(116) Ag5In12Sn surface (space group I422) by r2SCAN meta-GGA -> work function Φ 4.05 eV
(310) Ni2GaO4 surface (space group Fd-3m) by r2SCAN meta-GGA -> work function Φ 5.61 eV
(100) LiZrSe2 surface (space group I41/amd) by DFT (PBEsol) -> work function Φ 3.70 eV
(101) ScMnPd2 surface (space group P4/mmm) by r2SCAN meta-GGA -> work function Φ 3.95 eV
(114) Hf2Si3 surface (space group I-4m2) by r2SCAN+rVV10 -> work function Φ 4.39 eV
(210) NiBeSi surface (space group F-43m), spin-restricted by r2SCAN meta-GGA -> work function Φ 4.38 eV
(0001) Y2ScC2 surface (space group P-3m1) by r2SCAN+D4 -> work function Φ 3.69 eV
(114) Ir2Pt6BeSi3 surface (space group P-4m2) by r2SCAN meta-GGA -> work function Φ 5.15 eV
(100) ScIr2In surface (space group Fm-3m) by r2SCAN meta-GGA -> work function Φ 3.97 eV
(010) Os8Al4Ge3Si6 surface (space group Cc) by r2SCAN meta-GGA -> work function Φ 4.76 eV
Lu3YC3 (space group R3c), (11-20) surface by r2SCAN meta-GGA -> work function Φ 2.40 eV
(121) HfVMo surface (space group Imma) by r2SCAN meta-GGA -> work function Φ 3.86 eV
Lu2AsTe (space group P63/mmc), (10-12) surface by r2SCAN+rVV10 -> work function Φ 3.35 eV
(001) Ta13Nb2 surface (space group P42/mnm) by r2SCAN meta-GGA -> work function Φ 3.92 eV
(112) BaCaAl8 surface (space group P4/mmm) by r2SCAN meta-GGA -> work function Φ 3.77 eV
CoPtP4 (space group P21/c), (010) surface, no spin by r2SCAN meta-GGA -> work function Φ 5.01 eV
(01-12) Ti5CS4 surface (space group R-3m) by r2SCAN meta-GGA -> work function Φ 4.08 eV
(110) antiperovskite Sc3InB surface by r2SCAN meta-GGA -> work function Φ 2.87 eV
(11-22) TiTa4N6 surface (space group P6322) by DFT (PBEsol) -> work function Φ 4.25 eV
(0001) PtTe surface (space group R-3m) by r2SCAN+rVV10 -> work function Φ 4.77 eV
(111) MnAu3 surface (space group Pm-3m) by r2SCAN meta-GGA -> work function Φ 4.83 eV
(110) WMo2Tc3Al surface (space group P4/mmm) by DFT (PBEsol) -> work function Φ 4.82 eV
(102) ThRuAsO surface (space group P4/nmm) by r2SCAN meta-GGA -> work function Φ 3.43 eV
(332) K4AgAu surface (space group I422) by DFT (PBEsol) -> work function Φ 2.21 eV
Zr2S (space group P63/mmc), (20-21) surface by r2SCAN meta-GGA -> work function Φ 3.99 eV
(110) Li2PtAl surface (space group F-43m) by r2SCAN meta-GGA -> work function Φ 3.87 eV
(112) HfTa2Sb surface (space group P42/mmc) by r2SCAN meta-GGA -> work function Φ 3.66 eV
(111) ErGa3 surface (space group Pm-3m) by r2SCAN meta-GGA -> work function Φ 4.11 eV
(110) Ag3Ge5P6 surface (space group I-43m) by r2SCAN+rVV10 -> work function Φ 5.06 eV
MnAg3 (space group Imma), (114) surface by r2SCAN meta-GGA -> work function Φ 4.40 eV
(001) Sc3Ir surface (space group Cmcm) by r2SCAN+rVV10 -> work function Φ 3.01 eV
(101) Ta2ZnAl5 surface (space group P4/mmm) by r2SCAN meta-GGA -> work function Φ 4.48 eV